Within r2SCAN+rVV10, tetragonal LuTh2H6 [I4/mmm, No. 139] is found to have a rigidity modulus of 37 GPa and an E-modulus of 99 GPa.
cubic Ru2CrSb [Fm-3m, No. 225] was studied in r²SCAN, where its rigidity modulus equals 98 GPa and its E-modulus equals 255 GPa.
Within r²SCAN, La2IrPtAs2 [P-3m1] is found to have a rigidity modulus of 33 GPa and an E-modulus of 90 GPa.
Within r²SCAN, orthorhombic Re2FeB2 [Immm, No. 71] (non-spin-polarized) is found to have a rigidity modulus of 181 GPa and an E-modulus of 468 GPa.
Within r²SCAN, FeCoNiGe [Pmn21] is found to have a rigidity modulus of 44 GPa and an E-modulus of 122 GPa.
Within r²SCAN, tetragonal Mg3Ti4V2N9 [I41/a, No. 88] (non-spin-polarized) is found to have a rigidity modulus of 179 GPa and an E-modulus of 432 GPa.
Within r²SCAN, hexagonal LaAuSn [P63mc, No. 186] is found to have a rigidity modulus of 36.3 GPa and an E-modulus of 94 GPa.
Within r2SCAN+rVV10, tetragonal KCuTe2 [I-4m2, No. 119] is found to have a rigidity modulus of 19 GPa and an E-modulus of 48 GPa.
hexagonal GdAl3 [P63/mmc, No. 194] was studied in r²SCAN, where its rigidity modulus equals 46.8 GPa and its E-modulus equals 115 GPa.
Within r²SCAN, YHfCo6B4 [P6/mmm] (no spin) is found to have a rigidity modulus of 151 GPa and an E-modulus of 376 GPa.
Within r²SCAN, VSiB [Cmcm] is found to have a rigidity modulus of 204 GPa and an E-modulus of 476 GPa.
Within r²SCAN, hexagonal GdNi3Al2 [P6/mmm, No. 191] is found to have a rigidity modulus of 77 GPa and an E-modulus of 194 GPa.
orthorhombic sodium hexachlorozirconate (Na2ZrCl6) [Pnnm, No. 58] was studied in PBE, where its rigidity modulus equals 4.7 GPa and its E-modulus equals 12 GPa.
Within r²SCAN, tetragonal KAl2PS6 [I4cm, No. 108] is found to have a rigidity modulus of 10 GPa and an E-modulus of 23 GPa.
Within PBE, orthorhombic Yb3Pd4Ge4 [Immm, No. 71] is found to have a rigidity modulus of 44.4 GPa and an E-modulus of 116 GPa.
Within r2SCAN+rVV10, BaAu2SnS4 [C2221] is found to have a rigidity modulus of 15 GPa and an E-modulus of 41 GPa.
hexagonal sodium hydride (NaH) [P63/mmc, No. 194] was studied in r²SCAN, where its rigidity modulus equals 9.8 GPa and its E-modulus equals 25.2 GPa.
Within r²SCAN, cubic MnRuOsSb [F-43m, No. 216] is found to have a rigidity modulus of 107 GPa and an E-modulus of 278 GPa.
Within PBE, orthorhombic PrRe4Si2 [Cmmm, No. 65] is found to have a rigidity modulus of 103.5 GPa and an E-modulus of 258 GPa.
Within r2SCAN+rVV10, orthorhombic RbTlS [Pnma, No. 62] is found to have a rigidity modulus of 11 GPa and an E-modulus of 27 GPa.
orthorhombic BaSr2IrO5 [Immm, No. 71] was studied in r²SCAN, where its rigidity modulus equals 62 GPa and its E-modulus equals 159 GPa.
Within r²SCAN, hexagonal ZrNiAl [P-62m, No. 189] is found to have a rigidity modulus of 77.8 GPa and an E-modulus of 199 GPa.
Within r²SCAN, orthorhombic Y3O3BrCl2 [Pmmn, No. 59] is found to have a rigidity modulus of 26 GPa and an E-modulus of 61 GPa.
RbZnSb [P63/mmc] was studied in r2SCAN+rVV10, where its rigidity modulus equals 21 GPa and its E-modulus equals 50.9 GPa.